We ran r2SCAN ΔSCF on r2SCAN+rVV10 geometries on a Cl atom (bonded to Si) of intact adsorbed SiH2Cl2 on bare Mo(110) (coverage 0.89 per nm²) (remark: its lab check passed, but had no case like this; at best metastable, as a reacted form is lower) and found that its core-level Cl 2p3/2 binding energy (from the Fermi level, calibrated to one measured line) is 199.13 eV.